Calculated properties

crystal	space group	system	functional	remark	substitution energy [eV]
MnZn₂PN₄	Fmm2	indium-on-zinc substitution, 1 in 8	SOGGA	doubtful: it includes the strain energy of another functional's geometry	0.7
PdTa₂S₆	C2/m	indium-on-palladium substitution, 1 in 5	rVV10	-	0.7
ordered Ga₀.₅Al₁.₅BP₃	C2	selenium-on-phosphorus substitution (next to 2 Al and 2 B), 1 in 18	HSE	doubtful: it includes the strain energy of another functional's geometry	0.8
PbSe₂	I4/mcm	antimony-on-selenium substitution, 1 in 16	HSE	doubtful: it includes the strain energy of another functional's geometry	1.1
VFrN₂	Fd3̄m	tantalum-on-vanadium substitution, 1 in 8	r²SCAN	-	-0.7
3R-MoS₂	R3m	germanium-on-molybdenum substitution, 1 in 16	r2SCAN+D3(BJ)	-	5.3
211 MAX phase AlV₂C	-	selenium-on-carbon substitution, 1 in 8	MACE-MPA-0 (machine-learned potential)	-	3.6
Ti4O5	I4/m	Br substituting for O (4-fold site), 1 in 20	DFT-LDA	doubtful: it includes the strain energy of another functional's geometry	6.3